Calculated properties

DFT-PBEsol run on In6AsP2Sb3 in C2/m finished: formation energy per atom = -0.01 eV atom⁻¹
DFT-PBEsol run on RbAlPH in P63mc, ε_biax = -1.5% in the (0001) plane finished: average volume per atom = 20.9 Å^3/atom
HSEsol run on Ta2NbWRu2 in Cmmm finished: lowest zone-center optical phonon frequency (negative if imaginary) = 103.3 cm⁻¹
evGW@r²SCAN run on SrGa2P2 in P63/mmc, same cell size and shape as SrAl2P2 finished: calculated band gap = 0.88 eV